First-principles data

[PBEsol+SOC] GdInO3 in P63cm, Mn substituting for In, 1 in 6 (remark: doubtful): total spin magnetic moment of the cell = 45.73 μB, maximum spin magnetic moment on a single atom = 6.740 μB, maximum absolute local orbital moment = 0.018 μB
[HSE06] La2NiAgZn in P21/m, (001) surface, 6.9 Å film (remark: doubtful: it includes the strain energy of another functional's geometry): specific surface energy = 0.72 J/m2
[r2SCAN] NbWCr2 in P4/mmm, neutral Cr vacancy, 32-atom cell: mean outward relaxation of the nearest neighbours around the defect = -0.048 Å, largest displacement magnitude among host-lattice atoms = 0.075 Å
[WC] MgHfTiO5 in Cmc21 (remark: doubtful: it includes the strain energy of another functional's geometry): E_form = -3.30 eV per atom
[PBEsol] La2Pt4Ga3Al intermetallic in P-4m2, tetragonal, neutral V_Pt (site 2 of 3), 30-atom cell, from the pure elements: formation energy = 1.72 eV
[PBEsol] Fe2Pt2Ni3 intermetallic in C2/m, monoclinic: total magnetic moment per atom = 1.17 μ_B/atom
[MACE-MPA-0 (machine-learned potential)] magnesium nickel phosphide (MgNi6P4) in P-6m2, hexagonal: bulk elastic modulus = 148 GPa
[SevenNet-l3i5 (machine-learned potential)] Sc6ZnBi2 intermetallic in P-62m, hexagonal (remark: without LO-TO splitting): maximum zone-center phonon frequency (no LO-TO splitting) = 193 cm⁻¹
[r2SCAN] La2NiCuGe2 in P-6m2, (11-20) surface, 6.2 Å film: average DOS within approximately ±0.2 eV of the Fermi level = 0.798 states/eV per atom
[rVV10] cesium mercury aluminum fluoride (CsHgAlF6) in P312, trigonal: calculated widest band gap in the vicinity of the Fermi level = 3.138 eV, calculated gap between the highest occupied and lowest unoccupied levels = 3.138 eV
[PBEsol+D4] CaAl4 intermetallic in I4/mmm, tetragonal: average DOS within approximately ±0.2 eV of the Fermi level = 0.325 states/eV per atom
[HSE06] SrPt2Zn3 in P6/mmm, neutral Sr interstitial, 36-atom cell, from the pure elements (remark: doubtful: it includes the strain energy of another functional's geometry): formation energy = 3.32 eV
[HSEsol] RhSn2 intermetallic, (101) thin film, about 11 Å thick, with Ga for the outermost Sn: calculated E_gap = 0.00 eV
[PBEsol] zirconium tantalum silicide (ZrTa2Si2) in P4/mbm, tetragonal, W_Zr, 1 in 6: average DOS within approximately ±0.4 eV of the Fermi level = 0.427 states/eV per atom
[GAM] wolframite-type NiMoO4, Zr_Ni, 1 in 4 (remark: not the ground state; doubtful: it includes the strain energy of another functional's geometry): substitution energy E_sub = -6.05 eV
[r²SCAN-L] scandium gallium nitride (Sc5GaN6) in Pmmm, orthorhombic, neutral V_Sc (site 2 of 3), 48-atom cell (remark: doubtful: the moment doesn't fit the electron count, so bands are partly filled on this k-mesh): total spin magnetic moment of the cell = 1.139 μB, maximum spin magnetic moment on a single atom = 0.152 μB